Calculated properties

According to r2SCAN, trigonal HfW₄NbC₆ (P3m1, #156) (on the lattice of HfTa4NbC6) has a near-Fermi-level density of states (DOS, window half-width ≈ 0.4 eV) of 0.381 states/eV per atom.
According to PBE, Mg2Zn2S3Se (P3m1) has a unit-cell edge length a of 3.992 Å, a length of lattice vector c of 13.02 Å, a mass per unit volume of 3.276 g/cc and a mean nearest-neighbour (NN) spacing of 2.419 Å.